Computed values

## tetragonal Ag2 Ni5 Sn1 [I4/mmm, #139]
DFT-PBEsol results
second-order elastic constant C33: 202.7 GPa
second-order elastic constant C44: 101.4 GPa
Hill-averaged Poisson ratio: 0.344
aggregate compressional wave velocity V_P: 5.040 km/s
aggregate shear-wave velocity V_S: 2.460 km/s
Debye temperature from elastic constants: 350.4 K

## tetragonal Cs1 F5 Pb2 [I4/mmm, #139]
vdW-DF3-opt2 results
second-order elastic constant C33: 35.45 GPa
second-order elastic constant C44: 1.23 GPa
Hill-averaged Poisson ratio: 0.374

## trigonal N6 S2 Te1 Zr6 [P-31m, #162]
DFT-r2SCAN results
second-order elastic constant C33: 257.7 GPa
second-order elastic constant C44: 92.64 GPa
Hill-averaged Poisson ratio: 0.281
aggregate compressional wave velocity V_P: 6.693 km/s
aggregate shear-wave velocity V_S: 3.693 km/s
Debye temperature from elastic constants: 492.5 K

## trigonal Al3 Rh2 [P-3m1, #164]
DFT-PBEsol results
second-order elastic constant C33: 290.8 GPa
second-order elastic constant C44: 45.32 GPa
Hill-averaged Poisson ratio: 0.339
aggregate compressional wave velocity V_P: 6.152 km/s
aggregate shear-wave velocity V_S: 3.035 km/s
Debye temperature from elastic constants: 409.6 K

## tetragonal Ge1 Nb2 [I4/mcm, #140]
DFT-PBEsol results
second-order elastic constant C33: 277.7 GPa
second-order elastic constant C44: 108.0 GPa
Hill-averaged Poisson ratio: 0.287
aggregate compressional wave velocity V_P: 6.112 km/s
aggregate shear-wave velocity V_S: 3.342 km/s
Debye temperature from elastic constants: 434.5 K

## tetragonal Mg2 Pd1 Pt9 [P4/mmm, #123]
DFT-HSE06 results
second-order elastic constant C33: 300.2 GPa
second-order elastic constant C44: 94.38 GPa
Hill-averaged Poisson ratio: 0.343
aggregate compressional wave velocity V_P: 4.302 km/s
aggregate shear-wave velocity V_S: 2.103 km/s
Debye temperature from elastic constants: 285.1 K

## hexagonal As2 Au1 Ba2 Li1 [P-6m2, #187]
N12 results
second-order elastic constant C33: 63.61 GPa
second-order elastic constant C44: 28.00 GPa
Hill-averaged Poisson ratio: 0.229
aggregate compressional wave velocity V_P: 3.602 km/s
aggregate shear-wave velocity V_S: 2.137 km/s
Debye temperature from elastic constants: 236.1 K

## tetragonal Mo3 Si2 [P4/mbm, #127]
DFT-r2SCAN results
second-order elastic constant C33: 325.7 GPa
second-order elastic constant C44: 158.3 GPa
Hill-averaged Poisson ratio: 0.320
aggregate compressional wave velocity V_P: 6.835 km/s
aggregate shear-wave velocity V_S: 3.514 km/s
Debye temperature from elastic constants: 483.6 K

## trigonal Al10 Ta1 W1 [P312, #149]
DFT-r2SCAN results
second-order elastic constant C33: 283.6 GPa
second-order elastic constant C44: 105.1 GPa
Hill-averaged Poisson ratio: 0.197
aggregate compressional wave velocity V_P: 6.831 km/s
aggregate shear-wave velocity V_S: 4.196 km/s
Debye temperature from elastic constants: 552.9 K

## trigonal O6 Pt1 Sr1 Te1 [P312, #149]
DFT-PBEsol results
second-order elastic constant C33: 110.8 GPa
second-order elastic constant C44: 43.56 GPa
Hill-averaged Poisson ratio: 0.309
aggregate compressional wave velocity V_P: 5.027 km/s
aggregate shear-wave velocity V_S: 2.641 km/s
Debye temperature from elastic constants: 363.2 K

## trigonal Pt7 Ru2 [P-31m, #162]
DFT-r2SCAN results
second-order elastic constant C33: 451.2 GPa
second-order elastic constant C44: 97.13 GPa
Hill-averaged Poisson ratio: 0.349
aggregate compressional wave velocity V_P: 4.608 km/s
aggregate shear-wave velocity V_S: 2.219 km/s
Debye temperature from elastic constants: 301.9 K

## Co2NiGa [P4/mmm], on the lattice of Pt2NiGa
DFT-PBEsol results
second-order elastic constant C33: 68.21 GPa
second-order elastic constant C44: 62.84 GPa
highest spin moment of any atom: 1.441 Bohr magnetons